DFT results

We ran r2SCAN on Rh6TaW (space group #123) and found that its elastic constant (C11) is 548 GPa, its elastic constant (C12) is 135 GPa, its elastic constant (C13) is 215 GPa, its elastic constant (C33) is 473 GPa, its elastic constant (C44) is 208 GPa and its elastic constant (C66) is 129 GPa. We ran r2SCAN on Os3Pu2Si (space group #166) and found that its formation energy is -0.35 eV per atom.